Calculated properties

1. Pt2AuSn4, (0001) film, about 9 Å thick (on the ordered crystal's own axes): MVS work function φ 4.10 eV
2. MgRuNiAl(110) surface (F-43m), 4.2 Å film: DFT-HSE06 work function φ 3.93 eV
3. HfSn4SSe9, point defect Al_Sn (site 2 of 4) in a sheet, 25% Al: DFT-PBEsol work function φ 5.97 eV
4. La2AgSn2, (100) film, about 8 Å thick (on the ordered crystal's own axes): DFT-HSE06 work function φ 2.88 eV
5. LaNi2SbN (Cmcm), (100) surface, 3.8 Å film: BLYP work function φ 2.49 eV
6. W2Rh3Zn(110) surface (P4/mmm), 3.9 Å film: HSEsol work function φ 4.74 eV
7. LaZn3Si(100) surface (I4mm), 6.2 Å film: r2SCAN+SOC work function φ 3.57 eV
8. Fe3Ni (Immm), (100) surface, 8.6 Å film: DFT-r2SCAN work function φ 3.97 eV
9. Ca2Pd6Ga(001) surface (C2/m), 5.9 Å film: MS-PBEl work function φ 4.69 eV
10. UB2C(001) surface (Pmma), 12.2 Å film: SG4 work function φ 4.37 eV
11. Lu3Ru2Ge3 (Cmcm), (010) surface, 10.5 Å film: DFT-HSE06 work function φ 3.21 eV
12. Pt2NiCuAl6(11-20) surface (P3m1), 4.1 Å film: DFT-PBEsol work function φ 4.69 eV